DFT results

| Crystal | Symmetry | Case | Method | Computed direct band gap [eV] |
|---|---|---|---|---|
| CoCl3 | R-3, rhombohedral | - | rev-vdW-DF2+SOC | 1.107 |
| Sr5Bi2OTe | P4/mmm, tetragonal | 1.5 GPa | r2SCAN | 1.112 |